{"compound": "gas-phase ligand exchange Cu(dmap)2 + BH3 → CuH(dmap) + BH2OCH(CH2N(CH3)2)(CH3)", "system": "dmap: 1-dimethylamino-2-propoxide", "method": "PW6B95-D3(BJ)//ωB97X-D3(BJ)", "remark": "not checked against measurements", "transition-state enthalpy at 298 K (relative to the separated reactants, doublet path, step 1 of 2) [kJ/mol]": -145.0}
{"compound": "gas-phase oxidative addition of H2 to Ir(CH2CHCH2)(CO)2 to form IrH2(CH2CHCH2)(CO)2", "method": "PBE0-D3(BJ)//ωB97X-D3(BJ)", "remark": "the same calculation in ωB97M-V missed its lab check on activation energies; DFT didn't confirm the whole path", "transition-state enthalpy at 298 K (relative to the separated reactants, singlet path, step 1 of 2) [kJ/mol]": 15.0}
{"compound": "gas-phase oxygen transfer CoCp(CO) + N2O → CoOCp(CO) + N2", "method": "PW6B95-D3(BJ)//ωB97X-D3(BJ)", "remark": "the same calculation in ωB97M-V missed its lab check on activation energies; part of the path wasn't followed, so the barrier may be higher", "transition-state enthalpy at 298 K (relative to the separated reactants, triplet path, step 1 of 2) [kJ/mol]": 87.0}
{"compound": "the gas-phase ligand exchange BBr3 + BH3 → BHBr2 + BH2Br", "method": "r²SCAN-D4//ωB97X-D3(BJ)", "remark": "not checked against measurements", "transition-state enthalpy at 298 K (relative to the separated reactants, singlet path, step 2 of 2) [kJ/mol]": -32.0}
{"compound": "exchange reaction BF3(g) + BCl3(g) → BClF2(g) + BCl2F(g)", "method": "PBE0-D3(BJ)//ωB97X-D3(BJ)", "remark": "not checked against measurements", "transition-state enthalpy at 298 K (relative to the separated reactants, singlet path, step 2 of 2) [kJ/mol]": 57.7}
{"compound": "gas-phase silyl group transfer between RhCl(CO)2 and Si2Cl6 producing Rh(SiCl3)(CO)2 and SiCl4", "method": "r²SCAN-D4//ωB97X-D3(BJ)", "remark": "not checked against measurements", "transition-state enthalpy at 298 K (relative to the separated reactants, singlet path, step 1 of 2) [kJ/mol]": -14.5}
{"compound": "gas-phase silyl group transfer between RhCl(CO)2 and SiH2Cl2 producing Rh(SiHCl2)(CO)2 and HCl", "method": "PW6B95-D3(BJ)//ωB97X-D3(BJ)", "remark": "not checked against measurements; a lower saddle may exist", "transition-state enthalpy at 298 K (relative to the separated reactants, singlet path, step 2 of 2) [kJ/mol]": 1.9}
{"compound": "gas-phase ligand exchange Cu(hfac)(vtms) + AlH3 → CuH(vtms) + AlH2(hfac)", "system": "hfac: hexafluoroacetylacetonate, vtms: vinyltrimethylsilane, SiC5H12", "method": "PBE0-D3(BJ)//ωB97X-D3(BJ)", "remark": "not checked against measurements", "transition-state enthalpy at 298 K (relative to the separated reactants, singlet path, step 2 of 2) [kJ/mol]": -138.9}
{"compound": "gas-phase reaction Hf(CH3O)3Cp + Si(NH2)4 → Hf(CH3O)3(NH2) + Si(NH2)3(cyclo[CHCHCHCHCH])", "system": "second reactant: a molecular model of an amino group; surface modeled: silicon nitride", "method": "r²SCAN-D4//ωB97X-D3(BJ)", "remark": "not checked against measurements; another of the model's groups binds in the highest saddle, which may lie too low", "transition-state enthalpy at 298 K (relative to the separated reactants, singlet path, step 1 of 2) [kJ/mol]": 78.2}
{"compound": "gas-phase oxidative addition of SiH2Cl2 to RhCl(CO) to form Rh(SiH2Cl)Cl2(CO)", "method": "ωB97M-V//ωB97X-D3(BJ)", "remark": "this method missed its lab check on activation energies; a lower saddle may exist", "transition-state enthalpy at 298 K (relative to the separated reactants, singlet path, step 2 of 2) [kJ/mol]": -54.0}
{"compound": "exchange reaction WOF4(g) + BH3(g) → WH(O)F3(g) + BH2F(g)", "method": "ωB97M-V//ωB97X-D3(BJ)", "remark": "not checked against measurements", "transition-state enthalpy at 298 K (relative to the separated reactants, singlet path, step 2 of 2) [kJ/mol]": -35.8}
{"compound": "gas-phase ligand exchange Rh(C2H4)2Cp + Al(CH3)3 → Rh(C2H4)2(CH3) + Al(CH3)2Cp", "method": "ωB97M-V//ωB97X-D3(BJ)", "remark": "not checked against measurements", "transition-state enthalpy at 298 K (relative to the separated reactants, singlet path, step 1 of 2) [kJ/mol]": 77.2}
{"compound": "gas-phase oxidative addition of SiH2Cl2 to Rh(acac) to form RhH(SiHCl2)(acac)", "system": "acac: acetylacetonate", "method": "PW6B95-D3(BJ)//ωB97X-D3(BJ)", "remark": "the same calculation in ωB97M-V missed its lab check on activation energies; a ground state's spin is unsure", "transition-state enthalpy at 298 K (relative to the separated reactants, singlet path, step 2 of 2) [kJ/mol]": -194.7}
{"compound": "the gas-phase ligand exchange Ga(CH3)3 + TiCl4 → Ga(CH3)2Cl + Ti(CH3)Cl3", "method": "r²SCAN-D4//ωB97X-D3(BJ)", "remark": "not checked against measurements; a lower saddle may exist", "transition-state enthalpy at 298 K (relative to the separated reactants, singlet path, step 2 of 2) [kJ/mol]": 12.5}
{"compound": "the gas-phase reaction Al(CH3)3 + Si(OH)3(Si(OH)3) → Al(Si(OH)3)(CH3)2 + Si(OH)3(CH3)", "system": "second reactant: a molecular model of an oxygen vacancy, which is an Si-Si bond; surface modeled: silica", "method": "PW6B95-D3(BJ)//ωB97X-D3(BJ)", "remark": "not checked against measurements; another of the model's groups binds in the highest saddle, which may lie too low", "transition-state enthalpy at 298 K (relative to the separated reactants, singlet path, step 1 of 2) [kJ/mol]": 14.4}
{"compound": "gas-phase ligand exchange Ti(N(CH3)2)3Cp + BH3 → TiH(N(CH3)2)2Cp + BH2N(CH3)2", "method": "ωB97M-V//ωB97X-D3(BJ)", "remark": "not checked against measurements", "transition-state enthalpy at 298 K (relative to the separated reactants, singlet path, step 2 of 2) [kJ/mol]": -93.0}
{"compound": "gas-phase oxidative addition Ir(MeCp) + CH4 → IrH(MeCp)(CH3)", "method": "PW6B95-D3(BJ)//ωB97X-D3(BJ)", "remark": "the same calculation in ωB97M-V missed its lab check on activation energies; DFT didn't confirm the whole path; strong spin-orbit coupling is left out", "transition-state enthalpy at 298 K (relative to the separated reactants, triplet path, step 2 of 2) [kJ/mol]": -58.5}
{"compound": "gas-phase ligand exchange Nb((CH3)3CN)(N(CH3)2)3 + AlH3 → NbH((CH3)3CN)(N(CH3)2)2 + AlH2(N(CH3)2)", "method": "ωB97M-V//ωB97X-D3(BJ)", "remark": "not checked against measurements", "transition-state enthalpy at 298 K (relative to the separated reactants, singlet path, step 2 of 2) [kJ/mol]": -116.0}
{"compound": "gas-phase oxidative addition WCp2 + CH4 → WH(CH3)Cp2", "method": "PW6B95-D3(BJ)//ωB97X-D3(BJ)", "remark": "the same calculation in ωB97M-V missed its lab check on activation energies; DFT didn't confirm the whole path; strong spin-orbit coupling is left out", "transition-state enthalpy at 298 K (relative to the separated reactants, singlet path, step 2 of 2) [kJ/mol]": 25.4}
{"compound": "exchange reaction RhCl(CO)2(g) + SiH2Cl2(g) → RhH(CO)2(g) + SiHCl3(g)", "method": "PW6B95-D3(BJ)//ωB97X-D3(BJ)", "remark": "not checked against measurements", "transition-state enthalpy at 298 K (relative to the separated reactants, singlet path, step 2 of 2) [kJ/mol]": -53.7}
{"compound": "gas-phase oxidative addition Ir(EtCp) + CH4 → IrH(EtCp)(CH3)", "method": "PW6B95-D3(BJ)//ωB97X-D3(BJ)", "remark": "the same calculation in ωB97M-V missed its lab check on activation energies; DFT didn't confirm the whole path; strong spin-orbit coupling is left out", "transition-state enthalpy at 298 K (relative to the separated reactants, triplet path, step 2 of 2) [kJ/mol]": -58.2}
{"compound": "exchange reaction WF6(g) + AlH3(g) → WHF5(g) + AlH2F(g)", "method": "ωB97M-V//ωB97X-D3(BJ)", "remark": "not checked against measurements", "transition-state enthalpy at 298 K (relative to the separated reactants, singlet path, step 1 of 2) [kJ/mol]": 2.8}
{"compound": "gas-phase oxidative addition IrCp(CO) + SiH4 → IrH(SiH3)Cp(CO)", "method": "PW6B95-D3(BJ)//ωB97X-D3(BJ)", "remark": "the same calculation in ωB97M-V missed its lab check on activation energies; part of the path wasn't followed, so the barrier may be higher; strong spin-orbit coupling is left out", "transition-state enthalpy at 298 K (relative to the separated reactants, triplet path) [kJ/mol]": -0.7}
{"compound": "gas-phase ligand exchange Rh(acac)(cod) + AlH3 → RhH(cod) + AlH2(acac)", "system": "acac: acetylacetonate, cod: 1,5-cyclooctadiene", "method": "ωB97M-V//ωB97X-D3(BJ)", "remark": "not checked against measurements; a lower saddle may exist", "transition-state enthalpy at 298 K (relative to the separated reactants, singlet path, step 2 of 2) [kJ/mol]": -125.4}
{"compound": "addition MoO2Cl2(g) + HCHO(g) → Mo(HCOO)(OH)Cl2(g)", "method": "PBE0-D3(BJ)//ωB97X-D3(BJ)", "remark": "not checked against measurements", "transition-state enthalpy at 298 K (relative to the separated reactants, triplet path, step 2 of 2) [kJ/mol]": 204.2}
{"compound": "gas-phase silylation Rh(C2H4)2Cp + SiH4 → Rh(C2H4)2(SiH3) + CpH", "method": "r²SCAN-D4//ωB97X-D3(BJ)", "remark": "not checked against measurements; a lower saddle may exist", "transition-state enthalpy at 298 K (relative to the separated reactants, singlet path, step 2 of 2) [kJ/mol]": 88.7}
{"compound": "gas-phase ligand exchange WH2Cp2 + Zn(C2H5)2 → WH(C2H5)Cp2 + ZnH(C2H5)", "method": "ωB97M-V//ωB97X-D3(BJ)", "remark": "not checked against measurements; part of the path wasn't followed, so the barrier may be higher", "transition-state enthalpy at 298 K (relative to the separated reactants, singlet path) [kJ/mol]": 124.7}
{"compound": "the gas-phase oxidative addition Ru(chd)(CO)2 + HCl → RuH(chd)Cl(CO)2", "system": "chd: 1,3-cyclohexadiene", "method": "r²SCAN-D4//ωB97X-D3(BJ)", "remark": "the same calculation in ωB97M-V missed its lab check on activation energies; part of the path wasn't followed, so the barrier may be higher; a lower saddle may exist", "transition-state enthalpy at 298 K (relative to the separated reactants, singlet path, step 1 of 2) [kJ/mol]": -28.8}
{"compound": "gas-phase ligand exchange Cu(acac)2 + AlH(CH3)2 → CuH(acac) + Al(acac)(CH3)2", "system": "acac: acetylacetonate", "method": "PW6B95-D3(BJ)//ωB97X-D3(BJ)", "remark": "not checked against measurements", "transition-state enthalpy at 298 K (relative to the separated reactants, doublet path, step 2 of 2) [kJ/mol]": -116.3}
{"compound": "the gas-phase silylation MoO2I2 + Si2H6 → MoO2(SiH3)I + SiH3I", "method": "PW6B95-D3(BJ)//ωB97X-D3(BJ)", "remark": "not checked against measurements; DFT didn't confirm the whole path; part of the path wasn't followed, so the barrier may be higher", "transition-state enthalpy at 298 K (relative to the separated reactants, singlet path) [kJ/mol]": 108.2}
{"compound": "gas-phase silylation Pt(CH3)2(cod) + Si2H6 → Pt(SiH3)(CH3)(cod) + SiH3CH3", "system": "cod: 1,5-cyclooctadiene", "method": "PW6B95-D3(BJ)//ωB97X-D3(BJ)", "remark": "not checked against measurements; a run didn't converge", "transition-state enthalpy at 298 K (relative to the separated reactants, singlet path, step 1 of 2) [kJ/mol]": 61.4}
{"compound": "gas-phase silyl group transfer between Rh(CH2CHCH2)(CO)2 and SiH4 producing Rh(SiH3)(CO)2 and CH3CHCH2", "method": "CCSD(T)//ωB97X-D3(BJ)", "remark": "not checked against measurements; its basis overbinds saddles with such heavy atoms, so the barrier is probably too low", "transition-state enthalpy at 298 K (relative to the separated reactants, singlet path, step 1 of 2) [kJ/mol]": 21.2}